According to r²SCAN, Zr2TaIr3 (space group Immm) has a free-carrier plasma frequency of 3.85 eV, a vF,rms of 5.66 ×10⁵ m/s, an electrical resistivity times electron MFP of 19.5 ×10⁻¹⁶ Ω m², a ħω_p,min of 2.06 eV, a ħω_p (max) of 5.36 eV and a ρ0λ along the best axis of 10.5 ×10⁻¹⁶ Ω m².